Computed values

When rock-salt ZnS (R-3m before relaxation) is calculated with r2SCAN, the energy difference ΔE with respect to the wurtzite phase is 311.6 meV atom⁻¹.